DFT results

Formula; Symmetry; Case; Method; Volume per atom [Å^3/atom]
Ce₃ZrO₈; No. 12; under 20 GPa pressure; DFT (r2SCAN); 11.8
SnGe₂; No. 187; -1% equibiaxial strain in (0001); PET-MAD-S 1.6+D3(BJ) (machine-learned potential); 26.3